Computed values

AsPSnSr<sub>2</sub> [P2<sub>1</sub>/m], recoil-free γ-ray resonance absorption by tin-119 | r2SCAN+rVV10 | Sn Mössbauer isomer shift with respect to CaSnO<sub>3</sub> or SnO<sub>2</sub>: 2.11 mm/s | electric quadrupole splitting at the tin nucleus: 1.14 mm/s | principal component of the electric field gradient at the tin site: -13.7 ×10²¹ V/m² | η of the EFG at Sn: 0.11
Co<sub>13</sub>La<sub>6</sub>Tl [I4/mcm] | r²SCAN | E<sub>form</sub>: -0.08 eV atom⁻¹